With MACE-MPA-0 (machine-learned potential), we obtain for GaBiO4 (Cmmm) (remark: without LO-TO splitting) a highest Γ-point phonon frequency of 601 cm-1.

Calculations on Ni2AgCu2 (I4mm) with EAM (force field) (remark: without LO-TO splitting) yield a highest Γ-point phonon frequency of 265 cm-1.